GGA-PBEsol predicts that AlZr2C in R3m has a near-Fermi-level density of states (DOS, window half-width ≈ 0.2 eV) of 0.375 states/eV per atom and a mean carrier speed at the Fermi energy of 4.427 10⁵ m/s.
PBEsol+SOC gives VFe2Ni in R-3m a near-Fermi-level density of states (DOS, window half-width ≈ 0.2 eV) of 1.232 states/eV per atom, a largest on-site spin moment of 2.140 Bohr magnetons and a largest magnitude of the atomic orbital moment μL of 0.080 Bohr magnetons.
r²SCAN predicts that NiPt3Mn4 in P4/mmm (keeping the Mn4Co3Ni lattice) has a near-Fermi-level density of states (DOS, window half-width ≈ 0.2 eV) of 0.507 states/eV per atom, a spin polarization near the Fermi level of -50.52 % and a largest on-site spin moment of 3.870 Bohr magnetons.
HSE gives Al4Fe5Si in P4/mmm (biaxially strained by +3% in the (110) plane) (remark: doubtful: the cell isn't fully relaxed) a near-Fermi-level density of states (DOS, window half-width ≈ 0.2 eV) of 0.247 states/eV per atom, a spin polarization near the Fermi level of -28.65 %, a largest on-site spin moment of 2.804 Bohr magnetons, a strain-induced change in total energy of 55.45 meV per atom and an average in-plane stress (σxx + σyy)/2 (tensile > 0) of 4.799 GPa.
DFT-LDA predicts that alpha-Ti in P63/mmc (+1% uniaxial strain along [11-20]) has a near-Fermi-level density of states (DOS, window half-width ≈ 0.2 eV) of 1.229 states/eV per atom, a mean carrier speed at the Fermi energy of 2.543 10⁵ m/s, a strain-induced change in total energy of 0.560 meV per atom and a uniaxial stress σ (positive in tension) of 0.803 GPa.
HSE predicts that Al2GaZnIn in I4mm has a near-Fermi-level density of states (DOS, window half-width ≈ 0.2 eV) of 0.300 states/eV per atom.
HSE gives ordered BaHf0.5Ti0.5RhP2 in C222 a near-Fermi-level density of states (DOS, window half-width ≈ 0.2 eV) of 0.309 states/eV per atom.
GGA-PBEsol gives hexagonal cobaltous sulfide a near-Fermi-level density of states (DOS, window half-width ≈ 0.2 eV) of 0.817 states/eV per atom and a mean carrier speed at the Fermi energy of 3.130 10⁵ m/s.
DFT-LDA predicts that Co4MoTi5 in P4/mmm (biaxially strained by +1.5% in the (110) plane) has a near-Fermi-level density of states (DOS, window half-width ≈ 0.2 eV) of 1.073 states/eV per atom.
HSE predicts that FeTa5 in P4/mmm ((100) plane strained biaxially by +2.4%, remaining dimensions unchanged) has a near-Fermi-level density of states (DOS, window half-width ≈ 0.2 eV) of 0.792 states/eV per atom, a spin polarization near the Fermi level of 3.49 %, a largest on-site spin moment of 2.853 Bohr magnetons, a strain-induced change in total energy of 21.85 meV per atom and an average in-plane stress (σxx + σyy)/2 (tensile > 0) of 8.384 GPa.
PBEsol+SOC predicts that PdMo3 in Pm-3n has a near-Fermi-level density of states (DOS, window half-width ≈ 0.2 eV) of 1.000 states/eV per atom.
GGA-PBEsol predicts that In3ZnY2 in Cm has a near-Fermi-level density of states (DOS, window half-width ≈ 0.2 eV) of 0.541 states/eV per atom, a polycrystalline shear modulus in the Voigt-Reuss-Hill approximation of 44.43 GPa, an E_VRH of 109.5 GPa, a direction-averaged Drude plasma frequency of 3.542 eV, a ⟨ρλ⟩ (orientational average) of 20.34 10⁻¹⁶ Ω m² and a Poisson's ratio from the Hill-averaged bulk and shear moduli of 0.233.